First-principles data

1. Zr2TiBr6 [Cm]: rev-vdW-DF2 net magnetic moment μ 0.00 μ_B/atom
2. CaTi<sub>2</sub>Al<sub>20</sub> [Fd-3m, no. 227]: r2SCAN meta-GGA density 2.88 g/cm3, E<sub>compound</sub> − E<sub>competing</sub> phases -5 meV/atom, E<sub>coh</sub> per atom 3.83 eV atom⁻¹, Fermi-level density of states 0.30 per eV per atom
3. Sr3Cd2 [P4/mbm]: r2SCAN meta-GGA solar absorptance of a flat surface 27 %, −Re(ε)/Im(ε) at a wavelength of 633 nm 1.62, spectral reflectance at 633 nm 74 %, daylight transmittance at a film thickness of 10 nm 54 %
4. BiCd<sub>2</sub>O<sub>2</sub>(AsO<sub>4</sub>) [Cmc2<sub>1</sub>, no. 36]: r2SCAN meta-GGA average volume per atom 14.2 Å³ per atom